DFT results

sapphire (Al2O3), nearest-neighbor Mg_Al–Mg_Al pair, charge -1, spin 1/2, about C1 symmetry, nucleus: Al with 6 O at 1.83 to 1.95 Å, 1.95 Å from the atom with the most spin by HSE06 hybrid DFT -> quadrupole coupling eQVzz/h of ²⁷Al 2.45 MHz, field-gradient asymmetry η 0.69, net spin on the atom (in its Voronoi cell) -0.006 electrons, net s spin on the atom (in its PAW sphere) -0.002 electrons, net p spin on the atom (in its PAW sphere) -0.003 electrons, net d spin on the atom (in its PAW sphere) -0.002 electrons
Al1 N1, nearest-neighbor Va_N–Hf_Al pair, charge -1, spin 1/2, about C1 symmetry, nucleus: Al with 3 N at 1.93 to 1.95 Å, 2.83 Å from the atom with the most spin by PBEsol on HSE06 geometries -> quadrupole coupling eQVzz/h of ²⁷Al -4.78 MHz, net spin on the atom (in its Voronoi cell) 0.155 electrons